crystal  symmetry  system  theory  result
tetragonal cadmium dichloride (CdCl2)  P42/mnm, No. 136  -  an optimally tuned hybrid (PBE-based)  tuned fraction of short-range exact exchange 42.4 %; Wannier spread Ω of the orbital used for tuning 1.37 Å²
rhombohedral aluminium monoselenide (AlSe)  R3m, No. 160  (11-20) surface plane  r2SCAN+rVV10  surface energy γ 0.87 J/m^2